First-principles data

Task: estimate the RPBE on r2SCAN geometries result for the deformation-type intrinsic stacking fault (I2) on (0001) in Re (space group P6_3/mmc) (εzz = −3% (z ∥ plane normal), enthalpy at the corresponding fixed σzz) (remark: not checked against measurements).
Answer: planar fault energy 222 mJ/m²

Task: estimate the PBE0-D3(BJ)//ωB97X-D3(BJ) result for the gas-phase dissociative ionization e⁻ + AsH2(CF3) → AsH(CF3)⁺ (rearranged) + H + 2 e⁻ (remark: not checked against measurements).
Answer: 0 K thermochemical threshold energy 11.91 eV

Task: estimate the GGA-PBEsol result for the band of the skeletal bend at N bonded to two C and Hf (mixed with the skeletal bend at Hf bonded to five C, two N and Si; motion of the slab's own bonds; 2 modes per cell) at the reacting site after the step Si-H* + HfCp(NMe2)3 → Si-Hf(C5H5)(NMe2)2* + HNMe2 on H-saturated Si(100)-2×1 (two H per dimer, one on each Si) (slab model with a cell area of 1.2 nm²) (remark: not checked against measurements; the product may have lower forms; less sure, as it couples to atoms that were held).
Answer: infrared intensity I⊥ (per cell, field perpendicular to the surface plane) 0.7 km/mol

Task: estimate the PBE0-D3(BJ)//ωB97X-D3(BJ) result for gaseous MoO2ClBr (name: bromochlorodioxomolybdenum) (remark: not checked against measurements).
Answer: VIE 11.36 eV, ionization energy (adiabatic) 11.16 eV, vertical electron affinity EA_v 2.03 eV, electron affinity E(optimized neutral) − E(optimized anion) 2.64 eV and VDE of the anion 3.11 eV

Task: estimate the rev-vdW-DF2//r2SCAN+rVV10 result for the reaction O(surface) + 2 HF(g) → 2 F(surface) + H2O(g) on rearranged form of bare monoclinic HfO2(001), after replacing 8.5 O per nm² by 2 F each (1.05 nm² cell) (remark: not checked against measurements; a rebuilt layer, which a real surface needn't reach).
Answer: avg. reaction energy, zero to current coverage -1.87 eV and incremental reaction energy, averaged from 5.7 per nm² up to this coverage -1.26 eV

Q: What does r2SCAN+rVV10 give for the reaction HfCp(NMe2)3 → Hf(C5H5)(NMe2)2* + NMe2* (HfCp(NMe2)3 = (cyclopentadienyl)tris(dimethylamido)hafnium) at a full inhibitor layer of acetic acid (bound by AcOH → C2H3O2* + ½ H2; 7.4 per nm²) on clean tungsten (110) surface (1.48 nm² periodic slab model) (remark: not checked against measurements; from a constrained structure, not a true saddle; the inhibitors move aside, over an unknown barrier)?
A: The transition-state energy relative to the separated reactants is 7.05 eV, the barrier height measured from the adsorbed state is 7.66 eV and the change in transition-state energy due to the inhibitor (inhibited − uninhibited, most favorable site on each) is 10.02 eV.

Task: estimate the rev-vdW-DF2 result for NH adlayer on Al-terminated RuAl(100) (periodic surface cell of 1.07 square nanometres).
Answer: work function for an areal density of 0.9 adsorbates per nm² 3.46 eV, mean atoms-in-molecules (Bader) net charge per adsorbate at 0.9 per square nanometre -1.44 e, work function for an areal density of 3.7 adsorbates per nm² 3.64 eV, mean atoms-in-molecules (Bader) net charge per adsorbate at 3.7 per square nanometre -1.41 e, work function for an areal density of 5.6 adsorbates per nm² 3.83 eV and mean atoms-in-molecules (Bader) net charge per adsorbate at 5.6 per square nanometre -1.41 e

Task: estimate the DD-r2SCAN result for a Mg-on-Si substitution in beta-Si3N4 (net spin moment: 1 μB for charge -1, 0 μB for charge -2) (remark: such values missed their lab check).
Answer: structural relaxation energy of the q = -1 state from the atomic positions of the q = -2 state 0.89 eV, mean number of phonons emitted (Huang–Rhys factor) on relaxing in charge state -1 from the charge -2 geometry 11, effective phonon energy at charge -1, -1/-2 configuration coordinate 69 meV, structural relaxation energy of the q = -2 state from the atomic positions of the q = -1 state 1.01 eV, mean number of phonons emitted (Huang–Rhys factor) on relaxing in charge state -2 from the charge -1 geometry 12 and effective phonon energy at charge -2, -1/-2 configuration coordinate 79 meV

Q: What does GGA-PBEsol give for (La, Nb) co-doped monoclinic ZrO2 (P21/c) with 3.12% La and 3.12% Nb on the cation sites (σ = 0, single SQS configuration, Zr30LaNbO64) (remark: not checked against measurements)?
A: The pseudocubic lattice parameter, shortest axis is 5.142 Å, the length of the middle pseudocubic axis is 5.225 Å and the max(apc, bpc, cpc) is 5.300 Å.

Task: estimate the r2SCAN ΔSCF on r2SCAN+rVV10 geometries result for a surface Si atom (bonded to 3 O, and to C of the adsorbate; 1.2 Å below the adsorbate-free surface's top heavy atom) beside reacted C2H4 (inserted into a surface Si-O bond) on dehydrated amorphous SiO2 with strained, exposed Si sites and 1.4 free OH/nm² (coverage = 0.69/nm2) (remark: its lab check passed, but had no case like this; one small patch, and a learned potential made the glass; the surface is metastable, as it has a lower form; other products may be lower).
Answer: Si 2p3/2 XPS binding energy referred to the vacuum level of the surface before adsorption and calibrated to a single measured peak 108.42 eV, ΔEB(Si 2p3/2) relative to the substrate line -0.39 eV, initial-state Si 2p3/2 chemical shift referenced to the substrate signal -0.29 eV and final-state (screening) contribution to the Si 2p3/2 binding energy shift from the substrate line -0.10 eV

Q: What does r2SCAN+rVV10 give for wurtzite Al0.67Sc0.33N with Y on 16.7% of the cation sites ((0001) film at 0% biaxial strain, one quasi-random Al24Sc16Y8N48 cell)?
A: The mean BEC of N perpendicular to c is -2.89 e and the average Born effective charge of N along the c axis is -3.03 e.

Task: estimate the r²SCAN result for an O atom (bonded to 1 Ga and 3 Zn; 3.46 Å from the defect) at interstitial H (charge -1; as a hydroxyl; nearest metals Ga at 2.5 Å, In at 2.8 Å, Zn at 3.1 Å, Ga at 3.2 Å and Zn at 5.4 Å) in amorphous InGaZnO4 of low density (5.24 g/cm³) (remark: such values missed their lab check; a learned potential made the glass; it may ionize in a larger cell; metals trap two of the electrons, and in HSE06 such forms are almost never as stable as charge +1; includes a lasting rearrangement of the glass).
Answer: NQCC C_Q for ¹⁷O 3.67 MHz and electric-field-gradient (EFG) asymmetry η 0.82

Q: What does r2SCAN-D4//ωB97X-D3(BJ) give for the gas-phase dissociative electron attachment e⁻ + GaMe2(GeH3) → GaMe(GeH3)⁻ + CH3 (remark: not checked against measurements)?
A: The 0 K thermochemical threshold energy is 1.39 eV.

Task: estimate the ωB97M(2)//PBE0-D3(BJ) result for the gas-phase reaction As(OtBu)3 → As(OtBu)2 + OtBu (remark: not checked against measurements).
Answer: bond dissociation enthalpy, ΔH_298 332.4 kJ mol⁻¹

Q: What does r2SCAN ΔSCF on r2SCAN+rVV10 geometries give for a surface Mo atom (bonded to 10 Mo, and to Ga of the adsorbate; level with the adsorbate-free surface's top heavy atom; one of 2 alike) beside the adsorbed product of the step GaMe3 → GaMe2* + Me* on adsorbate-free Mo(110) (coverage = 0.89/nm2) (remark: its lab check passed, but had no case like this; the product may have lower forms)?
A: The Mo 3d5/2 XPS peak position on a Fermi-referenced binding-energy scale calibrated with one measured line is 227.68 eV, the ΔEB(Mo 3d5/2) relative to the substrate line is -0.21 eV, the initial-state Mo 3d5/2 chemical shift referenced to the substrate signal is -0.12 eV and the final-state (screening) contribution to the Mo 3d5/2 binding energy shift from the substrate line is -0.09 eV.

Q: What does transition-state theory with Eckart tunneling on ωB97M-V//ωB97X-D3(BJ) give for the addition reaction MoO2Br2 + SiH2Cl2 → MoO(SiH2ClO)Br2Cl in the gas phase (remark: not checked against measurements; may be far slower at low pressure)?
A: The log₁₀ of the rate coefficient in cm³ molecule⁻¹ s⁻¹ at 100 °C in the high-pressure limit is -26.8, the log₁₀ of the rate coefficient in cm³ molecule⁻¹ s⁻¹ at 200 °C in the high-pressure limit is -24.4, the log₁₀ of the rate coefficient in cm³ molecule⁻¹ s⁻¹ at 300 °C in the high-pressure limit is -22.8 and the log₁₀ of the rate coefficient in cm³ molecule⁻¹ s⁻¹ at 400 °C in the high-pressure limit is -21.6.